Simulation summary

Within DFT-HSE06, BaZnS2 (space group Pnma) is found to have a calculated energy gap of 2.8 eV.
KLaSe2 (space group R-3m) was studied in DD-r²SCANH with spin-orbit coupling, where its calculated energy gap equals 3.6 eV.
Within DFT-HSE06, Cu2In2Te3S (space group C2) is found to have a calculated energy gap of 1.0 eV.
SrSbO2Cl (space group Cmcm) was studied in r²SCAN+rVV10, where its calculated energy gap equals 3.6 eV.
Within DFT-HSE06, LiNbO3-type ZnSnO3 (space group R3c) is found to have a calculated energy gap of 3.1 eV. Experiment gives it a band gap of 3.4 eV.
Within DFT-HSE06, α-GaAsO4 (space group P3121) is found to have a calculated energy gap of 5.4 eV.
MgAuGa (space group P-62m) was studied in r²SCAN+rVV10, where its calculated energy gap equals 0.0 eV.
Tl3P11 (space group Pbcn) was studied in DD-r²SCANH with spin-orbit coupling, where its calculated energy gap equals 1.3 eV.
Within DFT-HSE06, Na2HgS2 (space group Pbca) is found to have a calculated energy gap of 3.3 eV.
Sc2Zr5O13 (space group R3) was studied in DFT-HSE06, where its calculated energy gap equals 5.5 eV.
AgTaWO6 (space group R3) was studied in DFT-HSE06, where its calculated energy gap equals 3.3 eV.
Within DD-r²SCANH with spin-orbit coupling, thorium nitride bromide (ThNBr) (space group P4/nmm) is found to have a calculated energy gap of 4.3 eV.